Simulation summary

Crystal & Space group & Case & Functional & Remark & Result \\
\hline
monoclinic O₂Zr & P2₁/c & (Ge_{Zr} + Ga_{Zr}) complex, charge -1, atom: Ga with 5 O at 1.92 to 2.07 Å, part of the defect & PBEsol ΔSCF on r²SCAN geometries & such values missed their lab check, which had only other elements & core-level Ga 2p binding-energy shift (relative to Ga on Zr's site at charge -1) 0.03 eV \\
amorphous oxide of In and Ga in the atomic ratio 1:5 & - & Ga atom (with a share of the trapped electrons; neighbours O at 1.88 and 1.92 Å; H at 1.84 Å; nearest metal In at 2.62 Å; 1.84 Å from the defect) at an O vacancy holding one H (charge -1; as H on metal; the missing O was bonded to 3 Ga; nearest metals Ga at 1.9 Å, Ga at 2.1 Å, Ga at 2.2 Å, Ga at 3.2 Å and Ga at 3.3 Å) & r²SCAN ΔSCF & not checked against measurements; a learned potential made the glass; metals trap two of the electrons, and in HSE06 such forms are almost never as stable as charge +1; without the cell's charged background, about 0.2 eV higher per unit of positive charge & core-level Ga 2p binding-energy shift (relative to its element's mean in the defect-free film) -0.62 eV \\
AsGa & - & (Va_{As} + Ga_{As}) complex, charge +1, atom: Ga with 3 As at 2.40 to 2.41 Å, 3.6 Å from the defect & PBEsol ΔSCF on r²SCAN geometries & such values missed their lab check, which had only other elements; one k-point can split like atoms by about 0.3 eV & core-level Ga 2p binding-energy shift (relative to the perfect crystal) 0.45 eV \\
Al2SiO5 on GaN(0001) & - & Ga atom (bonded to 3 N at 1.89 to 1.91 Å and 1 Cl at 2.40 Å; bonded to the added Cl; 1.2 Å into the GaN from the interface at the Ga face (0001) of GaN) at a Ga dangling bond (backed by three N) with added Cl (charge +2; at the interface at the Ga face (0001) of GaN) in a stack & PBEsol ΔSCF on HSE06 geometries & atoms' shifts narrowly missed their lab check; one small model of the interface; includes a wider rearrangement of the stack; atoms move off their sites & core-level Ga 2p binding-energy shift (relative to the same atom without the defect) 1.39 eV; initial-state part of the Ga 2p shift (relative to the same atom without the defect) 1.38 eV; final-state (screening) part of the Ga 2p shift (relative to the same atom without the defect) 0.01 eV \\
SiO₂ on InGaZnO₄ (both amorphous, model 2) & - & Ga atom (bonded to 3 O at 1.82 to 1.89 Å and 1 N at 1.91 Å; bonded to the added N; 4.1 Å into the amorphous InGaZnO4 from the interface) at an O vacancy with added N (charge -1; 2.2 Å into the amorphous InGaZnO4 from the interface) in a stack & r²SCAN ΔSCF on HSE06 geometries & atoms' shifts narrowly missed their lab check; one small model of the interface; includes a wider rearrangement of the stack & core-level Ga 2p binding-energy shift (relative to the mean line inside the amorphous InGaZnO4 without the defect) -0.52 eV \\
amorphous Al2O3 on amorphous InGaZn4O7 & - & Ga atom (bonded to 5 O at 1.88 to 2.02 Å; bonded to the added O; 0.3 Å into the amorphous InGaZn4O7 from the interface) at interstitial O (charge -2; 0.6 Å into the amorphous Al2O3 from the interface) in a stack & PBEsol ΔSCF on HSE06 geometries & atoms' shifts narrowly missed their lab check; one small model of the interface; includes a wider rearrangement of the stack & core-level Ga 2p binding-energy shift (relative to the same atom without the defect) -0.99 eV; initial-state part of the Ga 2p shift (relative to the same atom without the defect) -1.04 eV; final-state (screening) part of the Ga 2p shift (relative to the same atom without the defect) 0.05 eV \\
a-In–Ga–Zn–O with cation ratio In:Ga:Zn = 2:3:1 & - & Ga atom (with a share of the trapped electrons; neighbours O at 1.86, 1.93 and 1.94 Å; nearest metal Ga at 2.49 Å; 3.1 Å from the defect) at interstitial H (charge -1; as a hydroxyl; nearest metals In at 2.3 Å, Ga at 2.5 Å, Ga at 2.6 Å, Ga at 2.7 Å and Zn at 3.0 Å) & r²SCAN ΔSCF & not checked against measurements; a learned potential made the glass; metals trap two of the electrons, and in HSE06 such forms are almost never as stable as charge +1; includes a lasting rearrangement of the glass; without the cell's charged background, about 0.2 eV higher per unit of positive charge & core-level Ga 2p binding-energy shift (relative to its element's mean in the defect-free film) -0.37 eV \\
a-In–Ga–Zn–O with cation ratio In:Ga:Zn = 3:1:2 & - & Ga atom (neighbours O at 1.87, 1.92, 1.96 and 2.02 Å; H at 1.73 Å; nearest metal In at 3.03 Å; 1.73 Å from the defect) at interstitial H (charge -1; as H on metal; nearest metals Ga at 1.7 Å, In at 1.9 Å, In at 2.3 Å, Zn at 3.2 Å and Ga at 3.5 Å) & HSE06 ΔSCF on r²SCAN geometries & not checked against measurements; a learned potential made the glass; usually not the lowest form at this charge; without the cell's charged background, about 0.2 eV higher per unit of positive charge & core-level Ga 2p binding-energy shift (relative to its element's mean in the defect-free film) 0.13 eV \\
4H-CSi & - & (Oᵢ + Ga_{Si}) complex, 4H polytype, charge +1, on the Si site with 4 C at 1.88 to 1.89 Å and the C site with 4 Si at 1.88 to 1.90 Å, atom: Ga with 3 C at 1.93 to 1.97 Å and 1 O at 2.08 Å, part of the defect & r²SCAN ΔSCF & such values missed their lab check, which had only other elements & core-level Ga 2p binding-energy shift (relative to Ga on Si's site at charge -1) 1.78 eV; initial-state part of the Ga 2p shift (relative to Ga on Si's site at charge -1) 1.74 eV; final-state (screening) part of the Ga 2p shift (relative to Ga on Si's site at charge -1) 0.04 eV \\
a-In–Ga–Zn–O with cation ratio In:Ga:Zn = 3:2:1 & - & Ga atom (neighbours O at 1.87, 1.89, 1.95 and 2.20 Å; H at 1.62 Å; nearest metal Zn at 3.03 Å; 1.62 Å from the defect) at an O vacancy holding one H (charge -1; as H on metal; the missing O was bonded to 1 In, 1 Ga and 2 Zn; nearest metals Ga at 1.8 Å, Zn at 1.8 Å, In at 2.4 Å, Zn at 2.4 Å and Ga at 2.6 Å) & r²SCAN ΔSCF & not checked against measurements; a learned potential made the glass; it may ionize in a larger cell; metals trap two of the electrons, and in HSE06 such forms are almost never as stable as charge +1; without the cell's charged background, about 0.2 eV higher per unit of positive charge & core-level Ga 2p binding-energy shift (relative to its element's mean in the defect-free film) -0.23 eV \\
amorphous In-Ga oxide (In:Ga = 2:1) & - & Ga atom (with a share of the trapped electrons; neighbours O at 1.85, 1.87 and 1.89 Å; nearest metal In at 2.79 Å; 1.69 Å from the defect) at an O vacancy (charge 0; the missing O was bonded to 2 In and 1 Ga; nearest metals In at 1.6 Å, Ga at 1.7 Å, In at 2.6 Å, In at 3.3 Å and In at 3.6 Å) & r²SCAN ΔSCF & not checked against measurements; a learned potential made the glass & core-level Ga 2p binding-energy shift (relative to its element's mean in the defect-free film) -0.60 eV \\
amorphous oxide of Ga and Zn in the atomic ratio 2:1 & - & Ga atom (neighbours O at 1.83, 1.85 and 1.95 Å; H at 1.52 Å; nearest metal Ga at 2.72 Å; 1.52 Å from the defect) at an O vacancy holding two H (charge 0; as two H on metals; the missing O was bonded to 3 Ga; nearest metals Ga at 1.8 Å, Ga at 2.1 Å, Ga at 2.2 Å, Zn at 3.4 Å and Ga at 3.5 Å) & HSE06 ΔSCF on r²SCAN geometries & not checked against measurements; a learned potential made the glass & core-level Ga 2p binding-energy shift (relative to its element's mean in the defect-free film) -0.47 eV \\
a-In–Ga–Zn–O with cation ratio In:Ga:Zn = 2:1:3 & - & metal with a share of the trapped electrons at an O vacancy holding one H (charge -1; with two electrons trapped on metals) & HSE06 ΔSCF on r²SCAN geometries & not checked against measurements; a learned potential made the glass; without the cell's charged background, about 0.2 eV higher per unit of positive charge; most sites may ionize in a larger cell; some sites include a lasting rearrangement of the glass; most sites are probably less stable than at charge +1 & core-level Ga 2p binding-energy shift (relative to its element's mean in the defect-free film, mean over 6 sites where that is Ga) -0.66 eV; core-level Ga 2p binding-energy shift (relative to its element's mean in the defect-free film, lowest of 6 sites where that is Ga) -1.02 eV; core-level Ga 2p binding-energy shift (relative to its element's mean in the defect-free film, highest of 6 sites where that is Ga) -0.24 eV \\
a-In–Ga–Zn–O with cation ratio In:Ga:Zn = 5:1:6 & - & Ga atom (neighbours O at 1.83, 1.85, 1.86 and 1.90 Å; nearest metal Zn at 2.72 Å), no defects, quench #5 & r²SCAN ΔSCF & not checked against measurements; a learned potential made the glass & core-level Ga 2p binding-energy shift (relative to its element's mean in the defect-free film) 0.41 eV \\
Al₂O₃-covered GaN(0001) & - & Ga atom (bonded to 4 N at 1.85 to 1.98 Å; 3.1 Å from the defect's centre; 4.2 Å into the GaN from the interface at the N face (000-1) of GaN) at a Ga vacancy (charge -2; spin moment 1 μB; 4.2 Å into the GaN from the interface at the N face (000-1) of GaN) in a stack & PBEsol ΔSCF on HSE06 geometries & atoms' shifts narrowly missed their lab check; one small model of the interface; the glass has partly ordered; the mean of any spin-split line & core-level Ga 2p binding-energy shift (relative to the mean line inside the GaN without the defect) -1.03 eV \\
amorphous oxide of In and Ga in the atomic ratio 1:1 & - & metal atom (of those within 4 Å) whose 1s level changes most at an O vacancy (charge +2) & LAK ΔSCF on r²SCAN geometries & not checked against measurements; a learned potential made the glass; without the cell's charged background, about 0.2 eV higher per unit of positive charge; some sites include a lasting rearrangement of the glass & core-level Ga 2p binding-energy shift (relative to its element's mean in the defect-free film, mean over 11 sites where that is Ga) 0.11 eV; core-level Ga 2p binding-energy shift (relative to its element's mean in the defect-free film, lowest of 11 sites where that is Ga) -0.70 eV; core-level Ga 2p binding-energy shift (relative to its element's mean in the defect-free film, highest of 11 sites where that is Ga) 0.71 eV; core-level Ga 2p binding-energy shift (relative to its element's mean in the defect-free film, mean over the 5 sites where it's bonded to 4 O) 0.41 eV; core-level Ga 2p binding-energy shift (relative to its element's mean in the defect-free film, mean over the 6 sites where it's bonded to 5 O) -0.14 eV \\
amorphous oxide of In and Ga in the atomic ratio 1:2 & - & Ga atom (neighbours O at 1.83, 1.84 and 1.87 Å; H at 1.62 Å; nearest metal Ga at 3.00 Å; 1.44 Å from the defect) at an O vacancy holding one H (charge -1; as H on metal; the missing O was bonded to 1 In and 3 Ga; nearest metals Ga at 1.4 Å, Ga at 2.0 Å, Ga at 2.3 Å, In at 3.1 Å and Ga at 3.3 Å) & HSE06 ΔSCF on r²SCAN geometries & not checked against measurements; a learned potential made the glass; metals trap two of the electrons, and in HSE06 such forms are almost never as stable as charge +1; without the cell's charged background, about 0.2 eV higher per unit of positive charge & core-level Ga 2p binding-energy shift (relative to its element's mean in the defect-free film) 0.07 eV \\
AlN & - & (Nᵢ + Ga_{Al}) complex, charge +3, atom: Ga with 3 N at 1.86 to 1.87 Å, part of the defect & r²SCAN ΔSCF & such values missed their lab check, which had only other elements & core-level Ga 2p binding-energy shift (relative to Ga on Al's site at charge 0) 2.33 eV; initial-state part of the Ga 2p shift (relative to Ga on Al's site at charge 0) 2.42 eV; final-state (screening) part of the Ga 2p shift (relative to Ga on Al's site at charge 0) -0.09 eV \\
amorphous oxide of Ga and Zn in the atomic ratio 5:1 & - & Ga atom (neighbours O at 1.95, 1.98, 2.07, 2.12 and 2.13 Å; H at 1.71 Å; nearest metal Ga at 2.69 Å; 1.71 Å from the defect) at an O vacancy holding two H (charge 0; as two H on metals; the missing O was bonded to 3 Ga; nearest metals Ga at 1.7 Å, Ga at 1.9 Å, Ga at 2.1 Å, Zn at 2.9 Å and Ga at 3.0 Å) & LAK ΔSCF on r²SCAN geometries & not checked against measurements; a learned potential made the glass & core-level Ga 2p binding-energy shift (relative to its element's mean in the defect-free film) -0.17 eV \\
a-In–Ga–Zn–O with cation ratio In:Ga:Zn = 10:1:1 & - & Ga atom (neighbours O at 1.80, 1.83 and 1.86 Å; H at 1.59 Å; nearest metal Ga at 3.03 Å; 1.59 Å from the defect) at an O vacancy holding two H (charge 0; as two H on metals; the missing O was bonded to 2 Ga and 1 Zn; nearest metals Ga at 1.6 Å, Ga at 2.1 Å, Zn at 2.1 Å, Ga at 3.2 Å and In at 3.5 Å) & LAK ΔSCF on r²SCAN geometries & not checked against measurements; a learned potential made the glass; includes a lasting rearrangement of the glass & core-level Ga 2p binding-energy shift (relative to its element's mean in the defect-free film) -0.21 eV \\
amorphous In-Ga oxide (In:Ga = 3:1) & - & Ga atom (with a share of the trapped electrons; neighbours O at 1.90, 1.91 and 1.98 Å; nearest metal Ga at 2.70 Å; 3.89 Å from the defect) at interstitial H (charge -1; as a hydroxyl; nearest metals In at 2.6 Å, In at 2.6 Å, In at 2.7 Å, In at 2.7 Å and In at 3.1 Å) & HSE06 ΔSCF on r²SCAN geometries & not checked against measurements; a learned potential made the glass; metals trap two of the electrons, and in HSE06 such forms are almost never as stable as charge +1; includes a lasting rearrangement of the glass; without the cell's charged background, about 0.2 eV higher per unit of positive charge & core-level Ga 2p binding-energy shift (relative to its element's mean in the defect-free film) -0.42 eV \\
a-In–Ga–Zn–O with cation ratio In:Ga:Zn = 2:1:1 & - & nearest metal to an H on metal at an O vacancy holding one H (charge -1; with two electrons trapped on metals) & LAK ΔSCF on r²SCAN geometries & not checked against measurements; a learned potential made the glass; without the cell's charged background, about 0.2 eV higher per unit of positive charge; most sites may ionize in a larger cell; some sites aren't minima in HSE06; some sites include a lasting rearrangement of the glass; most sites are probably less stable than at charge +1 & core-level Ga 2p binding-energy shift (relative to its element's mean in the defect-free film, mean over 10 sites where that is Ga) -0.09 eV; core-level Ga 2p binding-energy shift (relative to its element's mean in the defect-free film, lowest of 10 sites where that is Ga) -0.66 eV; core-level Ga 2p binding-energy shift (relative to its element's mean in the defect-free film, highest of 10 sites where that is Ga) 0.28 eV \\
a-In–Ga–Zn–O with cation ratio In:Ga:Zn = 1:1:2 & - & Ga atom (neighbours O at 1.83, 1.84 and 1.85 Å; H at 1.63 Å; nearest metal Ga at 3.07 Å; 1.63 Å from the defect) at an O vacancy holding one H (charge +1; as H on metal; the missing O was bonded to 1 In, 1 Ga and 2 Zn; nearest metals Ga at 1.8 Å, Zn at 2.2 Å, In at 2.5 Å, Zn at 2.9 Å and Ga at 3.2 Å) & LAK ΔSCF on r²SCAN geometries & not checked against measurements; a learned potential made the glass; without the cell's charged background, about 0.2 eV higher per unit of positive charge & core-level Ga 2p binding-energy shift (relative to its element's mean in the defect-free film) 0.20 eV \\
amorphous HfO2 on amorphous In3GaZn2O8 & - & Ga atom (bonded to 1 H at 1.69 Å and 3 O at 1.79 to 1.85 Å; bonded to the added H; 1.0 Å into the amorphous In3GaZn2O8 from the interface) at an O vacancy with added 2 H (charge +2; 0.4 Å into the amorphous In3GaZn2O8 from the interface) in a stack & HSE06 ΔSCF & atoms' shifts narrowly missed their lab check; one small model of the interface & core-level Ga 2p binding-energy shift (relative to the mean line inside the amorphous In3GaZn2O8 without the defect) 0.96 eV \\